Compound, Symmetry, System, Method, Hole conductivity effective mass (directional harmonic mean) [m_0], E(ε) − E(0) [meV per atom], "σ (uniaxial, tension positive) [GPa]"
rutile GeO2, P42/mnm, [001] axis strained uniaxially by -1%, PBEsol, 1.293, 1.249, -4.289